First-principles data

When a substitutional Mo impurity at the In site in chalcopyrite AgInS2 (I-42d) (substituted fraction x = 1/8) is calculated with r2SCAN, the calculated largest eigenvalue gap in the neighborhood of the Fermi level is 0.533 eV and the calculated HOMO-LUMO gap is 0.000 eV. When undoped AgInS2 (chalcopyrite, I-42d) is measured, the band gap is 1.9 eV (direct, at unspecified low temperature, electroreflectance).
We ran HISS on a substitutional Fe impurity at the Ru site in RuCuO4 (Pnc2) (substituted fraction x = 1/4) (remark: doubtful: the cells may be in different spin or electronic states, so their differences needn't come from the stated change) and found that its total spin magnetic moment of the cell is 2 μB.
When hexagonal perovskite RbCoCl3 (11-20) (P63/mmc) (6.9 Å slab) is calculated with r2SCAN, the largest on-site spin moment is 2.615 μB.
We ran PBEsol0 on a substitutional As impurity at the P site in Ag2CuPSe4 (I-4) (substituted fraction x = 1/5) and found that its calculated largest eigenvalue gap in the neighborhood of the Fermi level is 1.759 eV and its calculated HOMO-LUMO gap is 1.759 eV.